With r2SCAN shifted to the HSE06 gap, we obtain for AgBi₂O₆Sb (R3, No. 146) a refractive index in the long-wavelength limit of 2.27, an electronic dielectric constant of 5.14, a n(589 nm) of 2.36, a zero-frequency electronic birefringence Δn(0) of 0.044, a birefringence at 589 nm of 0.056 and an Abbe's number of 19. With r2SCAN+rVV10, we obtain for Bi₂Po₅Sn₂ (P-3m1, No. 164) an interband ε_2 at 3 eV of 7.1 and an interband ε_2 at 5 eV of 1.5. With r2SCAN meta-GGA, we obtain for Li3AgSe2 (Ibam) an average atomic basin volume of lithium from Bader analysis of 3.9 Å³, an average atomic basin volume of silver from Bader analysis of 25.8 Å³ and an average atomic basin volume of selenium from Bader analysis of 40.6 Å³. Calculations on C₁₀H₉NO₃ (P-1, No. 2) with r2SCAN+rVV10 yield a CBM effective mass of 3.20 m₀. With r2SCAN+U+rVV10, we obtain for Cl₆CsNa₂Ti (P1, No. 1) an electron effective mass at 10° from [101] of 6.2 m₀, an electron effective mass at 19° from [11−1] of 26 m₀ and an electron effective mass at 25° from [011] of 36 m₀. Calculations on Ba3RhO6 (C2/m) with r2SCAN meta-GGA yield an asymptotic Curie temperature of -103 K. With r2SCAN+rVV10, we obtain for CoK₂Se₂ (Ibam, No. 72) a magnitude of C_Q(Co) of 11.8 MHz, a highest nuclear quadrupole resonance frequency of cobalt of 2.29 MHz, an electric field gradient (EFG) V_zz at selenium nuclei of -9.38 ×10²¹ V/m² and a η_Q(Se) of 0.13. With r2SCAN+rVV10, we obtain for C₁₆H₁₈N₂Zn (P-1, No. 2) an electric field gradient (EFG) V_zz at zinc nuclei of -14.5 ×10²¹ V/m², a η_Q(Zn) of 0.91, a magnitude of C_Q(Zn) of 42.9 MHz and a highest nuclear quadrupole resonance frequency of zinc of 11.5 MHz. Calculations on AuSr₄ (Pm-3m, No. 221) with r2SCAN meta-GGA yield a Sr–Au nearest-neighbor distance of 3.10 Å and a shortest Sr–Sr distance of 4.39 Å. With r2SCAN shifted to the HSE06 gap, we obtain for C₂Na₂O₆Zn (R-3, No. 148) a refractive index in the long-wavelength limit of 1.62, an electronic dielectric constant of 2.64, a n(589 nm) of 1.64, a zero-frequency electronic birefringence Δn(0) of 0.175, a birefringence at 589 nm of 0.184 and an Abbe's number of 60. Calculations on potassium tetracyanothallate(III) (KTl(CN)₄) (I4₁/a, No. 88) with r2SCAN meta-GGA yield a per-atom electron population of the occupied C(2p) states of 2.5, a centre of gravity of the occupied C 2p states with respect to the top of the valence band of -1.30 eV, a per-atom electron population of the occupied N(2p) states of 3.5 and a centre of gravity of the occupied N 2p states with respect to the top of the valence band of -0.99 eV. Calculations on GeIr₂Zr (Cmcm, No. 63) with r2SCAN meta-GGA yield a magnitude of C_Q(Ge) of 15.2 MHz and a highest nuclear quadrupole resonance frequency of germanium of 2.48 MHz. Calculations on O₈RbS₂Sn (P-3, No. 147) with r2SCAN meta-GGA yield a density of states effective mass for electrons of 1.0 m₀, an effective density of states for electrons at room temperature of 2.6e+19 cm^-3, a CB1–CB2 separation within the CBM spin channel of 3.96 eV, a separation between E_c↑ and E_c↓ of 3.76 eV, a hole mass of 24 m₀ and a hole DOS effective mass of 19 m₀. Calculations on Ag4ZnGa3 (Immm) with r2SCAN meta-GGA yield an Ag–Zn nearest-neighbor distance of 2.67 Å and an Ag–Ga nearest-neighbor distance of 2.72 Å. Calculations on C₃Sc₂Sn₃Ta₄ (C2/c, No. 15) with r2SCAN meta-GGA yield a per-atom electron population of the occupied Sn(5p) states of 2.8, a centre of gravity of the occupied Sn 5p states with respect to the Fermi energy of -3.78 eV, a per-atom electron population of the occupied C(2p) states of 3.3 and a centre of gravity of the occupied C 2p states with respect to the Fermi energy of -4.49 eV. With r2SCAN meta-GGA, we obtain for Cu₂Pt₇ (P-31m, No. 162) an absorption cross section per particle volume (C_abs/V) for a small sphere immersed in water, 400 to 700 nm of 13 μm²/μm³ and an absorption cross section per particle volume (C_abs/V) for a small sphere immersed in water, 700 to 1350 nm of 2.4 μm²/μm³. Calculations on C₁₂H₁₄CaN₂O₈ (C2/m, No. 12) with r2SCAN+rVV10 yield an O–H nearest-neighbor distance of 0.97 Å, a N–H nearest-neighbor distance of 1.02 Å, a C–H nearest-neighbor distance of 1.08 Å, a C–O nearest-neighbor distance of 1.25 Å, a shortest C–C distance of 1.39 Å and a Ca–O nearest-neighbor distance of 2.36 Å. Calculations on Li₂O₆PaW (P-1, No. 2) with r2SCAN meta-GGA yield an average atomic basin volume of lithium from Bader analysis of 3.0 Å³, an average atomic basin volume of protactinium from Bader analysis of 16.1 Å³, an average atomic basin volume of tungsten from Bader analysis of 9.5 Å³ and an average atomic basin volume of oxygen from Bader analysis of 14.2 Å³. Calculations on Cs5PaS5 (C2) with r2SCAN meta-GGA yield a bandgap (r2SCAN, SOC not included) of 2.19 eV. Calculations on AlSCl7 (Pc) with r2SCAN+rVV10 yield an E_hull of 0.0 meV per atom, a cohesive energy (E_coh) of 2.83 eV/atom and a ρ of 2.08 g/cc. Calculations on Co₂PdY₃ (P4/mmm, No. 123) with r2SCAN meta-GGA yield a per-atom electron population of the occupied Y(4d) states of 2.2, a centre of gravity of the occupied Y 4d states with respect to the Fermi energy of -1.92 eV, a per-atom electron population of the occupied Co(3d) states of 7.8, a centre of gravity of the occupied Co 3d states with respect to the Fermi energy of -1.77 eV, a per-atom electron population of the occupied Pd(4d) states of 9.3 and a centre of gravity of the occupied Pd 4d states with respect to the Fermi energy of -3.44 eV. Calculations on Co₅Ge₃La (Cmcm, No. 63) with r2SCAN meta-GGA yield an electric field gradient (EFG) V_zz at lanthanum nuclei of 4.46 ×10²¹ V/m², a η_Q(La) of 0.59, a magnitude of C_Q(La) of 22.2 MHz and a highest nuclear quadrupole resonance frequency of lanthanum of 4.58 MHz. With r2SCAN meta-GGA, we obtain for AgNi₂PdSc₄ (R-3m, No. 166) a bare plasma frequency ω_pl of 5.09 eV, an rms Fermi velocity ⟨v_F²⟩^(1/2) of 5.23 ×10⁵ m/s, a λ × ρ_0 of 10.4 ×10⁻¹⁶ Ω m², a min. plasma freq. of 4.97 eV, a ħω_p (max) of 5.15 eV and a resistivity–mean free path product along the best axis of 10.1 ×10⁻¹⁶ Ω m². Calculations on the 121Sb Mössbauer spectrum of Fe2Sb3Te (Pm) with r2SCAN meta-GGA yield a site-averaged isomer shift δ_IS (rel. to InSb) of -0.46 mm/s.